Computed values

Calculations on Cs2Zn3O4 (space group Ibam) (at 300 K) with r2SCAN yield a 100 × F_cubic/F_harmonic at classical thermal displacements of 24, a percentage contribution of four-phonon processes to the scattering of heat-carrying phonons of 12 and a coherence contribution to lattice thermal conductivity in percent of 14. Calculations on Ca8P5Cl (space group I-4) (at 300 K) with r2SCAN yield a 100 × F_cubic/F_harmonic at classical thermal displacements of 16, a percentage contribution of four-phonon processes to the scattering of heat-carrying phonons of 13 and a coherence contribution to lattice thermal conductivity in percent of 19. With r2SCAN+rVV10, we obtain for Sr3Bi2Te2S4 (space group R-3m) (at 300 K) a 100 × F_cubic/F_harmonic at classical thermal displacements of 20, a percentage contribution of four-phonon processes to the scattering of heat-carrying phonons of 10 and a coherence contribution to lattice thermal conductivity in percent of 7. Calculations on Ni6O7 (space group P-1) (at 300 K) with r2SCAN+U yield a 100 × F_cubic/F_harmonic at classical thermal displacements of 16, a percentage contribution of four-phonon processes to the scattering of heat-carrying phonons of 3 and a coherence contribution to lattice thermal conductivity in percent of 7. Calculations on vacancy-ordered double perovskite Cs2TeBr6 (space group Fm-3m) (at 300 K) with r2SCAN+rVV10 yield a 100 × F_cubic/F_harmonic at classical thermal displacements of 24, a percentage contribution of four-phonon processes to the scattering of heat-carrying phonons of 22 and a coherence contribution to lattice thermal conductivity in percent of 21. Calculations on Sb2O5 (space group C2/c) (at 600 K) with r2SCAN yield a 100 × F_cubic/F_harmonic at classical thermal displacements of 19, a percentage contribution of four-phonon processes to the scattering of heat-carrying phonons of 6 and a coherence contribution to lattice thermal conductivity in percent of 6. Calculations on Bi3Se4Br (space group C2/m) (at 600 K) with r2SCAN+rVV10 yield a 100 × F_cubic/F_harmonic at classical thermal displacements of 26, a percentage contribution of four-phonon processes to the scattering of heat-carrying phonons of 20 and a coherence contribution to lattice thermal conductivity in percent of 33. With r2SCAN+rVV10, we obtain for AgMgGaTe3 (space group Cm) (at 300 K) a 100 × F_cubic/F_harmonic at classical thermal displacements of 23, a percentage contribution of four-phonon processes to the scattering of heat-carrying phonons of 26 and a coherence contribution to lattice thermal conductivity in percent of 3. Calculations on AgAuS4 (space group P2/c) (at 300 K) with r2SCAN yield a 100 × F_cubic/F_harmonic at classical thermal displacements of 18, a percentage contribution of four-phonon processes to the scattering of heat-carrying phonons of 16 and a coherence contribution to lattice thermal conductivity in percent of 6. With r2SCAN, we obtain for GdTa3O9 (space group C2/m) (at 300 K) a 100 × F_cubic/F_harmonic at classical thermal displacements of 12, a percentage contribution of four-phonon processes to the scattering of heat-carrying phonons of 5 and a coherence contribution to lattice thermal conductivity in percent of 16. With r2SCAN+rVV10, we obtain for BaLaAgTe3 (space group Cmcm) (at 300 K) a 100 × F_cubic/F_harmonic at classical thermal displacements of 23, a percentage contribution of four-phonon processes to the scattering of heat-carrying phonons of 13 and a coherence contribution to lattice thermal conductivity in percent of 10. With r2SCAN, we obtain for Zn2InSbO6 (space group R3) (at 300 K) a 100 × F_cubic/F_harmonic at classical thermal displacements of 15, a percentage contribution of four-phonon processes to the scattering of heat-carrying phonons of 12 and a coherence contribution to lattice thermal conductivity in percent of 7. With r2SCAN, we obtain for LaCrS3 (space group Pnma) (at 300 K) a 100 × F_cubic/F_harmonic at classical thermal displacements of 15, a percentage contribution of four-phonon processes to the scattering of heat-carrying phonons of 4 and a coherence contribution to lattice thermal conductivity in percent of 3. Calculations on Nb2Co2GaBi (space group I-42d) (at 300 K) with r2SCAN yield a 100 × F_cubic/F_harmonic at classical thermal displacements of 12, a percentage contribution of four-phonon processes to the scattering of heat-carrying phonons of 3 and a coherence contribution to lattice thermal conductivity in percent of 2. Calculations on Ba3Al2P4 (space group Pnma) (at 600 K) with r2SCAN+rVV10 yield a 100 × F_cubic/F_harmonic at classical thermal displacements of 28, a percentage contribution of four-phonon processes to the scattering of heat-carrying phonons of 9 and a coherence contribution to lattice thermal conductivity in percent of 19. Calculations on MnPdTiSe4 (space group Cm) (at 300 K) with r2SCAN yield a 100 × F_cubic/F_harmonic at classical thermal displacements of 22, a percentage contribution of four-phonon processes to the scattering of heat-carrying phonons of 9 and a coherence contribution to lattice thermal conductivity in percent of 18. Calculations on dolomite-type SrSn(BO3)2 (at 300 K) with r2SCAN yield a 100 × F_cubic/F_harmonic at classical thermal displacements of 14, a percentage contribution of four-phonon processes to the scattering of heat-carrying phonons of 7 and a coherence contribution to lattice thermal conductivity in percent of 3. With r2SCAN, we obtain for MgTiIrGa (space group F-43m) (at 600 K) a 100 × F_cubic/F_harmonic at classical thermal displacements of 22, a percentage contribution of four-phonon processes to the scattering of heat-carrying phonons of 25 and a coherence contribution to lattice thermal conductivity in percent of 16. Calculations on CsMnCl3 (space group R-3m) (at 300 K) with r2SCAN+U+rVV10 yield a 100 × F_cubic/F_harmonic at classical thermal displacements of 27, a percentage contribution of four-phonon processes to the scattering of heat-carrying phonons of 14 and a coherence contribution to lattice thermal conductivity in percent of 28. With r2SCAN, we obtain for Cr2NiB2 (space group Immm) (at 600 K) a 100 × F_cubic/F_harmonic at classical thermal displacements of 19, a percentage contribution of four-phonon processes to the scattering of heat-carrying phonons of 6 and a coherence contribution to lattice thermal conductivity in percent of 1. With r2SCAN, we obtain for HfZrO4 (space group P21) (at 600 K) a 100 × F_cubic/F_harmonic at classical thermal displacements of 17, a percentage contribution of four-phonon processes to the scattering of heat-carrying phonons of 5 and a coherence contribution to lattice thermal conductivity in percent of 15. With r2SCAN, we obtain for Pt2Al3 (space group P-3m1) (at 300 K) a 100 × F_cubic/F_harmonic at classical thermal displacements of 18, a percentage contribution of four-phonon processes to the scattering of heat-carrying phonons of 5 and a coherence contribution to lattice thermal conductivity in percent of 1. With r2SCAN+rVV10, we obtain for CaSc2Te4 (space group P2/m) (at 300 K) a 100 × F_cubic/F_harmonic at classical thermal displacements of 19, a percentage contribution of four-phonon processes to the scattering of heat-carrying phonons of 7 and a coherence contribution to lattice thermal conductivity in percent of 3. With r2SCAN+rVV10, we obtain for ErSeI (space group Pmmn) (at 600 K) a 100 × F_cubic/F_harmonic at classical thermal displacements of 27, a percentage contribution of four-phonon processes to the scattering of heat-carrying phonons of 26 and a coherence contribution to lattice thermal conductivity in percent of 6.